| Compound | Symmetry | Method | Real part of the relative permittivity at 633 nm | Imaginary part of the relative permittivity at 633 nm |
|---|---|---|---|---|
| Ni1 Pt2 Zn8 | Immm | r2SCAN | -11 | 19 |
| Al1 In2 Y2 | C2/m | r2SCAN | 3.0 | 18 |
| Ru2 Zr3 | P4/mmm | r2SCAN | 3.0 | 26 |
| EuSn2P2 | R-3m | r²SCAN+rVV10 | 13 | 14 |
| In1 Ir5 Mg2 Si2 | P4/mbm | r2SCAN | -3.7 | 15 |
| antiperovskite Co3SnC | Pm-3m | r2SCAN | 6.9 | 11 |
| Ir3 Mg2 Zr1 | Cmmm | r2SCAN | -3.5 | 19 |
| ScGa2Al6 | C2/m | r2SCAN | -25 | 39 |
| Al12 Mg1 Sc3 | P4/mmm | r2SCAN | 1.8 | 44 |
| Mg4 Pd5 Ta1 | P4/mmm | r2SCAN | -7.6 | 15 |
| Au2 Pt1 Zn1 | P4mm | r2SCAN | -12 | 11 |
| Cu4 Ge2 Zr3 | P-62m | r2SCAN | 7.4 | 23 |
| Ca4 Ga1 Sn3 | Pmm2 | r2SCAN | 9.6 | 14 |
| La1 P2 Zn2 | P-3m1 | r2SCAN | 8.8 | 6.1 |
| Pt5GaP | P4/mmm | r2SCAN | 3.8 | 35 |
| Ir8 Ni1 | I4/mmm | r2SCAN | -25 | 38 |
| Fe1 Ti8 Zn3 | P4/mmm | r2SCAN | -0.59 | 31 |
| Bi1 In12 Sn3 | P4/mmm | r2SCAN | -37 | 25 |
| Al3 Mg3 Pd1 Si2 | P-62m | r2SCAN | 4.1 | 35 |
| CaNiRhSi2 | I-4m2 | r2SCAN | -3.4 | 11 |
| B2 V1 W2 | P4/mbm | r2SCAN | 1.1 | 26 |
| Mg1 Sb3 | Cmcm | r²SCAN+rVV10 | -9.6 | 28 |
| Ba2 Cu1 Ni2 | Immm | r2SCAN | 0.77 | 17 |
| N6 Sc2 Ta1 Ti3 | C2/m | r2SCAN | -9.0 | 3.2 |